Simulation summary

Compound	Space group	Case	Method	Remark	ΔEf [eV]
CaMg14Hf	P4/mmm	neutral Mg-site vacancy (site 2 of 5), 32-atom cell, from the pure elements	MACE-MPA-0 (machine-learned potential)	-	0.87
Ge7SSe2Te4	Cm	neutral Se vacancy (6-fold site), 42-atom cell, from the pure elements	HSE06	doubtful: it includes the strain energy of another functional's geometry	2.64
Pt3Pd13	Amm2	neutral Pt antisite on the Pd site (site 7 of 7), 32-atom cell, Pt-rich	PET-OMat-S (machine-learned potential)	-	-0.11
Y2NiAl8	P4/mmm	neutral Al-site vacancy (site 3 of 3), 33-atom cell, from the pure elements	optB88-vdW	doubtful: it includes the strain energy of another functional's geometry	1.37
CsZn2BO3Cl2	R32	neutral B interstitial, 36-atom cell, from the pure elements	HSE06	doubtful: it includes the strain energy of another functional's geometry	3.54
Pd2AgZn	P4/mmm	neutral Ag-site vacancy, 32-atom cell, from the pure elements	HSE06	doubtful: it includes the strain energy of another functional's geometry	1.38
Ca2ZnSn	P4/mmm	neutral Ca antisite on the Sn site, 32-atom cell, from the pure elements	vdW-DF2	doubtful: it includes the strain energy of another functional's geometry	1.65
MgZr2Mo	P4/mmm	neutral Mg vacancy, 32-atom cell, from the pure elements	r2SCAN+SOC	doubtful: it includes the strain energy of another functional's geometry	1.66
ZnC	P-3m1	neutral C-site vacancy, 36-atom cell, C-rich	r2SCAN+rVV10	doubtful	6.54
In6N5As	P3m1	neutral In vacancy (site 6 of 6), 36-atom cell, from the pure elements	PBEsol+D3	doubtful: it includes the strain energy of another functional's geometry	5.09
Mo3SnS5Se3	P3m1	neutral S-site vacancy (site 4 of 5), 36-atom cell, from the pure elements	r2SCAN+D3(BJ)	doubtful: the cells may differ in a second way, such as a distortion that only some of them made, so their differences needn't come from the stated change	-0.72
Nb2CP MAX phase	-	neutral Nb-site vacancy, 32-atom cell, from the pure elements	PET-OMat-S (machine-learned potential)	-	3.43